Simulation summary

SiHI3/NbSi2(10-12) (Si-terminated)
functional: rev-vdW-DF2
remark: an adsorbate has partly split; some starts fell apart, so it may be short-lived
shortest bond from adsorbate I to surface Nb: 3.00 Å
shortest bond from adsorbate Si to surface Si: 2.36 Å
shortest bond from adsorbate I to surface Si: 3.02 Å
longest I-Si bond length within the adsorbate: 3.10 Å
Si-H bond length within the adsorbate: 1.50 Å